Simulation summary

According to r²SCAN+rVV10, a stepped Mo(110) surface with a single Pt adatom at a close-packed step (remark: this method missed its lab check on metal adatoms; the slab's magnetism may be an artefact) has an adsorption energy at the step's foot, from the free atom (negative if bound) of -7.060 eV.

According to r²SCAN+rVV10, a single Au adatom at an A step (with a square microfacet) of Cu(111) (remark: this method missed its lab check on metal adatoms) has an adsorption energy at the step's foot, from the free atom (negative if bound) of -4.123 eV.